| formula | space group | case | functional | remark | formation energy with Fermi level at valence band top (charge +2) [eV] | formation energy with Fermi level in mid gap [eV] |
|---|---|---|---|---|---|---|
| α-Al2O3 | R-3c | interstitial Mg, in the growth that favours it most, with chemical potentials relative to the elements of -0.73 eV for Mg | r2SCAN with HSE06 band edges | a lower state may be missing; not checked against measurements | -5.13 | 2.98 |